First-principles data

## the gas-phase reaction GeMe(NH2)3 → GeMe(NH2)2 + NH2
a collision-limit estimate on r2SCAN-D4//PBE0-D3(BJ) results
remark: not checked against measurements
log₁₀ of the upper-bound high-pressure-limit rate coefficient in s⁻¹ at 200 °C: -18.3
log₁₀ of the upper-bound high-pressure-limit rate coefficient in s⁻¹ at 300 °C: -11.8
log₁₀ of the upper-bound high-pressure-limit rate coefficient in s⁻¹ at 400 °C: -7.2

## gas-phase reaction Ir(MeCp)(CO)2 → Ir(MeCp)(CO) + CO
a collision-limit estimate on PBE0-D3(BJ) results
remark: not checked against measurements; a ground state's spin is unsure
log₁₀ of the upper-bound high-pressure-limit rate coefficient in s⁻¹ at 200 °C: -14.1
log₁₀ of the upper-bound high-pressure-limit rate coefficient in s⁻¹ at 300 °C: -8.4
log₁₀ of the upper-bound high-pressure-limit rate coefficient in s⁻¹ at 400 °C: -4.4

## gas-phase reaction InH3(C2H4) → InH3 + C2H4
a collision-limit estimate on ωB97M-V//PBE0-D3(BJ) results
remark: not checked against measurements
log₁₀ of the upper-bound high-pressure-limit rate coefficient in s⁻¹ at 200 °C: 12.1
log₁₀ of the upper-bound high-pressure-limit rate coefficient in s⁻¹ at 300 °C: 12.6
log₁₀ of the upper-bound high-pressure-limit rate coefficient in s⁻¹ at 400 °C: 13.0

## the gas-phase reaction Ir(C5Me5)(chd) → Ir(C5Me5) + chd, chd: 1,3-cyclohexadiene
a collision-limit estimate on CCSD(T)//PBE0-D3(BJ) results
remark: not checked against measurements
log₁₀ of the upper-bound high-pressure-limit rate coefficient in s⁻¹ at 200 °C: -28.9
log₁₀ of the upper-bound high-pressure-limit rate coefficient in s⁻¹ at 300 °C: -20.1
log₁₀ of the upper-bound high-pressure-limit rate coefficient in s⁻¹ at 400 °C: -13.9

## gas-phase reaction Sn(CF3)4 → Sn(CF3)3 + CF3
a collision-limit estimate on PBE0-D3(BJ) results
remark: not checked against measurements
log₁₀ of the upper-bound high-pressure-limit rate coefficient in s⁻¹ at 200 °C: -6.3
log₁₀ of the upper-bound high-pressure-limit rate coefficient in s⁻¹ at 300 °C: -1.7
log₁₀ of the upper-bound high-pressure-limit rate coefficient in s⁻¹ at 400 °C: 1.5

## the gas-phase reaction V(NtBu)Me3 → V(NtBu)Me2 + Me
a collision-limit estimate on ωB97M(2)//PBE0-D3(BJ) results
remark: not checked against measurements
log₁₀ of the upper-bound high-pressure-limit rate coefficient in s⁻¹ at 200 °C: -11.5
log₁₀ of the upper-bound high-pressure-limit rate coefficient in s⁻¹ at 300 °C: -6.3
log₁₀ of the upper-bound high-pressure-limit rate coefficient in s⁻¹ at 400 °C: -2.6

## gas-phase reaction Ge2H6 → GeH3 + GeH3
a collision-limit estimate on r2SCAN-D4//PBE0-D3(BJ) results
remark: not checked against measurements
log₁₀ of the upper-bound high-pressure-limit rate coefficient in s⁻¹ at 200 °C: -12.5
log₁₀ of the upper-bound high-pressure-limit rate coefficient in s⁻¹ at 300 °C: -7.3
log₁₀ of the upper-bound high-pressure-limit rate coefficient in s⁻¹ at 400 °C: -3.6

## gas-phase reaction SnF4(NH3) → SnF4 + NH3
a collision-limit estimate on PBE0-D3(BJ) results
remark: not checked against measurements
log₁₀ of the upper-bound high-pressure-limit rate coefficient in s⁻¹ at 200 °C: 4.4
log₁₀ of the upper-bound high-pressure-limit rate coefficient in s⁻¹ at 300 °C: 6.5
log₁₀ of the upper-bound high-pressure-limit rate coefficient in s⁻¹ at 400 °C: 8.1